Sr$_{10}$As$_{2}$Se$_{7}$ (C2/m)
functional: r2SCAN
average volume per atom: 31.9 Å³/atom

V$_{9}$W$_{3}$Au$_{6}$C$_{8}$ (P31m)
functional: r2SCAN
average volume per atom: 12.2 Å³/atom

Ga2SeS (P321)
functional: optB86b-vdW
average volume per atom: 24.1 Å³/atom

Ba$_{3}$GaSe$_{5}$ (P$\bar{1}$)
functional: r²SCAN+rVV10
average volume per atom: 30.6 Å³/atom

K$_{4}$SnO (F$\bar{4}$3m)
functional: r2SCAN
average volume per atom: 34.5 Å³/atom

W$_{2}$SeS$_{3}$ (Pbcm)
functional: r²SCAN+rVV10
average volume per atom: 18.8 Å³/atom

HfSnO$_{3}$ (Pnma)
functional: r2SCAN
average volume per atom: 15.1 Å³/atom

Zr$_{5}$RuSb$_{3}$ (P6$_{3}$/mcm)
functional: r2SCAN
average volume per atom: 21.3 Å³/atom

Fe$_{7}$AlB$_{6}$ (Pmma)
functional: r2SCAN
average volume per atom: 8.8 Å³/atom

Ti$_{5}$ZnSb$_{2}$ (I4/mcm)
functional: r²SCAN+rVV10
average volume per atom: 17.4 Å³/atom

WB$_{2}$S$_{4}$ (P$\bar{6}$m2)
functional: r²SCAN+rVV10
average volume per atom: 16.8 Å³/atom

Mn$_{2}$FeN$_{3}$ (P$\bar{3}$m1)
functional: r2SCAN
average volume per atom: 10.6 Å³/atom